First-principles data

1. the aqueous cleavage of the Si-H bond of SiH(SiH3)2-H (a cluster model of silicon) by NH2O⁻, 3 further explicit waters, etchant at 1 mol/L, associative path: r²SCAN-D4/SMD//B3LYP-D4 (remark: this method missed its lab check; the change with temperature is unreliable) log10 of the per-bond transition state theory rate in s⁻¹ at 80 °C in 1 M etchant 2.2
2. gas-phase reaction Hf(CH3O)(MeCp)2(CH3) + Si(OH)(NH2)3 → Hf(OSi(NH2)3)(CH3O)(MeCp)2 + CH4, second reactant: a molecular model of a silanol on nitride; surface modeled: silicon nitride: PBE0-D3(BJ)//ωB97X-D3(BJ) (remark: not checked against measurements) ΔH_rxn at 298 K -180.1 kJ mol⁻¹
3. β-Si3N4(0001) with 6.0 NH2 and 6.0 NH per nm², reaction N-H* + SiMe3Cl → N-SiMe3* + HCl (first ligand exchange), 1.50 nm² cell: transition-state theory on r²SCAN+rVV10 (remark: this method missed its lab check on barriers) log₁₀ of the rate of crossing the barrier from the gas, per free site, in s⁻¹, at p = 1 Torr and T = 100 °C -8.5, log₁₀ of the rate of crossing the barrier from the gas, per free site, in s⁻¹, at p = 1 Torr and T = 200 °C -6.9, log₁₀ of the rate of crossing the barrier from the gas, per free site, in s⁻¹, at p = 1 Torr and T = 300 °C -5.8, log₁₀ of the rate of crossing the barrier from the gas, per free site, in s⁻¹, at p = 1 Torr and T = 400 °C -5.0, log10 k (s⁻¹) for barrier crossing from the adsorbed state, 100 °C -1.9, log10 k (s⁻¹) for barrier crossing from the adsorbed state, 200 °C 0.8
4. zinc-blende SiGe (F-43m, cubic), B_{Si} center, ordered alloy, ground-state structure in each charge state: HSE06 hybrid DFT (remark: the same atoms are lower as another defect; not checked against measurements) change in defect formation energy at -1.5% volumetric strain under hydrostatic deformation, charge state -1, Fermi level at the VBM -144 meV, change in defect formation energy at +1.5% volumetric strain under hydrostatic deformation, charge state -1, Fermi level at the VBM 137 meV, strain-induced shift in formation energy under -2% in-plane biaxial strain on (001), q = -1, EF = E_VBM -348 meV, strain-induced shift in formation energy under +2% in-plane biaxial strain on (001), q = -1, EF = E_VBM 60 meV, strain-induced shift in formation energy for charge state q = -1 with EF at the valence band maximum, uniaxial stress along [110], ε = -1% -130 meV, strain-induced shift in formation energy for charge state q = -1 with EF at the valence band maximum, uniaxial stress along [110], ε = +1% 16 meV